{"formula": "asymmetric CSL grain boundary in bcc Mo (Σ = 27, 35.4°, (1 -4 1)/(-11 -4 5)) with an O interstitial", "case": "site at rank 3 of 87 in descending stability according to a machine-learned interatomic potential, solute atoms per area 0.79 nm⁻²", "xc": "RPBE", "remark": "not checked against measurements", "energy of segregation from the most favorable bulk Mo site (negative for exothermic segregation) [eV]": -2.36}